ordered Cd₀.₂₅Zn₀.₇₅Se₀.₂₅S₀.₂₅Te₀.₅ (P3m1, #156) ((1,1) superlattice) was studied in r2SCAN (remark: doubtful: the gap is so narrow that the bands may be inverted), where its hole effective mass m$_h$* harmonically averaged over directions equals 0.295 mₑ.

Pb3CdSe4 (C2/m) was studied in LDA, where its atomic volume equals 25.8 A^3/atom.

Within PET-MAD-S 1.6 (machine-learned potential), monoclinic TiTa$_2$VC$_2$ (#6) is found to have an E$_f$ of -0.70 eV per atom.

Within PBE0@PBE, a 2D form of Sb$_2$Se$_3$ (bilayer, 0° twist, Se over deeper-lying Se) (remark: doubtful: the step to a band edge, which was taken from another method's bands, may not hold here) is found to have a computed E$_g$^dir of 0.944 eV.

Within PBE, a sheet of NbSSe (two layers, turned 180°, Se over a hollow) (remark: doubtful) is found to have a WF of 5.79 eV.

Within MS2, tetragonal CeLaTa$_2$Se$_2$ (#99) is found to have a DOS near E$_F$ (about ±0.4 eV) of 1.329 states/eV per atom.

Within LDA, a 2D form of PtO$_2$ (bilayer, one layer rotated by 180°, O over deeper-lying O) is found to have a CBM depth below vacuum of 5.49 eV.

orthorhombic CdMgZn$_2$Se$_2$S$_2$ (#35) (1:1 superlattice) was studied in PET-MAD-S 1.6 (machine-learned potential), where its bulk modulus B equals 60 GPa.